compound  space group  method  magnetic moment per atom [μB per atom]
CsFeBP3O11  Pnma  r2SCAN+U  0.00
Cs5GeO3(NH)(NH2)  P1, No. 1  r2SCAN meta-GGA  0.00